Simulation summary

- Cu3Ni3Sn2 (space group Fmmm): vdW-DF2 (remark: doubtful: the cell and its end members may not have kept one structure) E_mix (ref. Ni3Sn and Cu3Sn, both Pm-3m) 9.188 meV per atom